SCAN predicts that NiPdGe (space group P4/nmm, No. 129) has a density of states within about 0.4 eV of the Fermi level of 0.190 states/eV per atom.
GGA-PBE gives Ta substituting for V in D022 VAl3 (space group I4/mmm) (20% Ta) a density of states within about 0.4 eV of the Fermi level of 0.275 states/eV per atom.
PBEsol+D3(BJ)-ATM+SOC gives NbMoS₂Se₂ (space group P3m1, No. 156) a density of states within about 0.4 eV of the Fermi level of 0.383 states/eV per atom.
optB88-vdW predicts that a neutral nitrogen vacancy (VN) (next to 6 Hf) in ZrHf₃N₄ (space group Pm3̄m, No. 221) (32-atom supercell) has a density of states within about 0.4 eV of the Fermi level of 0.317 states/eV per atom.
LDA gives W₄As₄IBr₃ (space group Pm, No. 6) a density of states within about 0.4 eV of the Fermi level of 0.458 states/eV per atom.
rSCAN predicts that SnSi₂Ge₃ (space group P3m1, No. 156) has a density of states within about 0.4 eV of the Fermi level of 0.034 states/eV per atom.
GGA-PBE gives Se substituting for P (site 1 of 2) in Mn2P (space group P-62m) (11.1% Se) a density of states within about 0.4 eV of the Fermi level of 0.870 states/eV per atom, a spin polarisation near the Fermi level of 27.85 %, a net spin moment of the cell of 32.36 μB and a largest spin moment on one atom of 2.709 μB.
optB86b-vdW gives an antimony dopant on a selenium site (SbSe) (site 2 of 4) in Pt₅S₂Se₈ (space group P3̄m1, No. 164) (x_Sb = 12.5%) a density of states within about 0.4 eV of the Fermi level of 0.289 states/eV per atom.